Simulation summary

Within r2SCAN, an O atom (bonded to 1 Ga and 3 Zn; 3.83 Å from the defect) at an O vacancy (charge 0; the missing O was bonded to 3 Ga; nearest metals Ga at 1.6 Å, Ga at 1.7 Å, Zn at 3.4 Å, Zn at 3.4 Å and Ga at 3.5 Å) in a-Ga-Zn-O (cation ratio Ga:Zn = 2:1) (remark: such values missed their lab check; a learned potential made the glass; includes a lasting rearrangement of the glass) is found to have a C_Q(¹⁷O) of 0.70 MHz and an asymmetry parameter η of the electric field gradient tensor of 0.61.